{"formula": "HfNi2Si2", "sg": "I4/mmm", "case": "(100) surface, 3.7 Å film", "xc": "GGA-PBEsol", "surface energy [J/m²]": 2.30}
{"formula": "tetragonal ZrO2", "case": "(100) surface plane, d_slab = 9.0 Å", "observed": "ZrO2 (tetragonal, P42/nmc): mean surface energy 0.9 J/m² (powder, nanostructure, surface enthalpy, nanocrystalline, area from XRD crystallite size, oxide melt solution calorimetry)", "xc": "RPBE", "remark": "doubtful: it includes the strain energy of another functional's geometry", "surface energy [J/m²]": 1.32}